{"compound": "gas-phase ion-pair formation e⁻ + GaMeBr2 → GaBr2⁻ + CH3⁺ + e⁻", "method": "B2GP-PLYP-D3(BJ)//ωB97X-D3(BJ)", "remark": "not checked against measurements", "0 K thermochemical threshold energy [eV]": 9.76}
{"compound": "gas-phase dissociative electron attachment e⁻ + (SiMeCl2)2 → CH3SiCl2SiCl2 + CH3⁻", "system": "parent molecule: 1,1,2,2-tetrachloro-1,2-dimethyldisilane", "method": "r2SCAN-D4//ωB97X-D3(BJ)", "remark": "not checked against measurements", "0 K thermochemical threshold energy [eV]": 3.64}
{"compound": "AlMe3 adsorbed on Si(100)-(2×1), with one H on each dimer atom", "system": "coverage 0.85 per nm², intact", "method": "r2SCAN+rVV10", "length of the shortest adsorbate-to-surface Al-H bond [Å]": 2.00, "largest change in aluminum-carbon bond length on adsorption [Å]": 0.014}
{"compound": "NH3 adsorbed on Rh(111) already carrying 6.0 NH adsorbates per square nanometre", "system": "1.01 nm² cell", "method": "rev-vdW-DF2", "Bader net charge Q_ads [e]": 0.14, "adsorption-induced work function change [eV]": -0.54, "largest harmonic frequency of the adsorbed species [cm^-1]": 3443}
{"compound": "aqueous cleavage of the Ge-H bond of GeH(GeH3)2-H (a cluster model of germanium) by water (helped by F⁻)", "system": "3 further explicit waters, etchant at 1 mol/L, direct path with no adduct", "method": "ωB97M-V/SMD//B3LYP-D4", "remark": "this method missed its lab check; ωB97M-V's barriers for Ge and SiGe are far above those from measured etch rates", "gas-phase electronic energy term in the Gibbs free energy barrier ΔG‡ at 25 °C [kJ mol⁻¹]": 81.6, "continuum solvation contribution to the Gibbs energy of activation at 25 °C [kJ mol⁻¹]": 36.4, "zero-point energy contribution to the Gibbs free energy of activation at 25 °C [kJ mol⁻¹]": -9.7, "thermal enthalpy term ΔH‡_therm of the Gibbs energy of activation at 25 °C [kJ mol⁻¹]": 0.9, "activation entropy term −TΔS‡ at 25 °C [kJ mol⁻¹]": 51.5}
{"compound": "iridium", "space_group": "Fm-3m, cubic", "system": "substitutional arsenic atom", "method": "PBEsol + defect scattering theory", "remark": "spin-orbit coupling would change it", "residual resistivity increase per at.% of defects, dilute limit [μΩ cm per at.%]": 4.82}
{"compound": "arsenic selenide", "space_group": "C2/m, monoclinic", "system": "germanium incorporated on the selenium sublattice, on the 4i site with 3 As neighbours at a mean 2.64 Å, with the pure elements as reservoirs", "method": "r2SCAN+rVV10 with HSE06 band edges", "remark": "a lower state may be missing; not checked against measurements", "E_form (EF at midgap) [eV]": 1.30, "equilibrium charge state for a mid-gap Fermi level [e]": -2}
{"compound": "alpha-quartz silica", "space_group": "P3221, trigonal", "system": "fluorine in an interstitial position neighboring carbon incorporated on the oxygen sublattice, charge 0, spin 1/2, about C1 symmetry, nucleus: O with 2 Si at 1.61 Å, 2.77 Å from the atom with the most spin", "method": "r2SCAN on HSE06 geometries", "electric quadrupole interaction constant eQV_zz/h of O-17 [MHz]": -4.58, "∫(ρ↑ − ρ↓) dV over the atom's Voronoi cell [electrons]": 0.019}